{"compound": "AuZnAl", "space_group": "No. 216", "method": "r²SCAN", "density [g/cm³]": 8.85, "energy above competing phases [meV/atom]": 36, "cohesive energy [eV/atom]": 3.14, "states at Fermi level [per eV per atom]": 0.33}
{"compound": "Cd₃BeTe₄", "space_group": "No. 121", "method": "r2SCAN+rVV10", "density [g/cm³]": 5.73, "energy above competing phases [meV/atom]": 15, "cohesive energy [eV/atom]": 2.72}
{"compound": "Bi6O8S", "space_group": "C2/m", "method": "r²SCAN", "density [g/cm³]": 8.26, "energy above competing phases [meV/atom]": 79, "cohesive energy [eV/atom]": 3.75}
{"compound": "orthorhombic SrCuO₂", "method": "r2SCAN+U", "density [g/cm³]": 5.33, "energy above competing phases [meV/atom]": -8, "experimental value": "density 5.32 g/cm³ (single crystal, X-ray density)"}
{"compound": "PtGa3(NO2)4(NO3)16", "space_group": "C2", "method": "r2SCAN+rVV10", "density [g/cm³]": 2.75, "energy above competing phases [meV/atom]": 29, "cohesive energy [eV/atom]": 3.77}
{"compound": "Mn₁₁Sb₈", "space_group": "No. 62", "method": "r²SCAN", "density [g/cm³]": 6.93, "energy above competing phases [meV/atom]": 178, "cohesive energy [eV/atom]": 2.97, "states at Fermi level [per eV per atom]": 0.47}
{"compound": "ottemannite Sn2S3", "space_group": "Pnma", "method": "r2SCAN+rVV10", "density [g/cm³]": 4.67, "energy above competing phases [meV/atom]": -1, "cohesive energy [eV/atom]": 3.76, "experimental value": "density 4.87 g/cm³ (ottemannite, synthetic)"}
{"compound": "USnO", "space_group": "P4/nmm", "method": "HSE06+D3", "density [g/cm³]": 10.25, "energy above competing phases [meV/atom]": 130}
{"compound": "NaCa₂Ge₃O₈(OH)", "space_group": "No. 2", "method": "r²SCAN", "density [g/cm³]": 3.73, "energy above competing phases [meV/atom]": -14, "cohesive energy [eV/atom]": 5.04}
{"compound": "Ba3CuGa2", "space_group": "C2/c", "method": "GGA-PBEsol", "density [g/cm³]": 5.39, "energy above competing phases [meV/atom]": 21, "states at Fermi level [per eV per atom]": 0.69}
{"compound": "HgPb₄", "space_group": "No. 166", "method": "r²SCAN", "density [g/cm³]": 11.40, "energy above competing phases [meV/atom]": 12, "cohesive energy [eV/atom]": 2.33, "states at Fermi level [per eV per atom]": 0.50, "experimental value": "Hg0.2Pb0.8 (fcc solid solution, Fm-3m): density 11.8 g/cm³ (X-ray density)"}
{"compound": "anhydrite (calcium sulphate)", "space_group": "No. 63", "method": "r2SCAN+rVV10", "density [g/cm³]": 3.02, "energy above competing phases [meV/atom]": -272, "cohesive energy [eV/atom]": 5.23, "experimental value": "density 2.9 g/cm³ (anhydrite), cohesive energy 2887.8 kJ/mol (298 K, standard enthalpy of atomisation)"}
{"compound": "α-tin monoselenide", "method": "r2SCAN+rVV10", "density [g/cm³]": 6.04, "energy above competing phases [meV/atom]": -91, "cohesive energy [eV/atom]": 3.56, "experimental value": "density 6.18 g/cm³ (orthorhombic), cohesive energy 619 kJ/mol (heats of formation)"}
{"compound": "PdHg", "space_group": "No. 198", "method": "r²SCAN", "density [g/cm³]": 14.04, "energy above competing phases [meV/atom]": 74, "cohesive energy [eV/atom]": 2.42, "states at Fermi level [per eV per atom]": 0.41, "experimental value": "PdHg (potarite, P4/mmm): density 14.88 g/cm³"}
{"compound": "Nb₇Ga", "space_group": "No. 229", "method": "r²SCAN", "density [g/cm³]": 8.47, "energy above competing phases [meV/atom]": 37, "cohesive energy [eV/atom]": 6.09, "states at Fermi level [per eV per atom]": 1.02}
{"compound": "ScMoN₂", "space_group": "No. 194", "method": "r²SCAN", "density [g/cm³]": 6.72, "cohesive energy [eV/atom]": 6.03, "states at Fermi level [per eV per atom]": 0.758}